an O vacancy near the interface of amorphous Al2O3 on amorphous SiO2, 2.1 Å into the amorphous Al2O3 from interface 1 by TASK (remark: one site in one model; a metastable level in HSE06; the same calculation in HSE06 missed its lab check) -> trap energy ET − EV for the +1/0 transition, with respect to the a-Al₂O₃ valence band 2.82 eV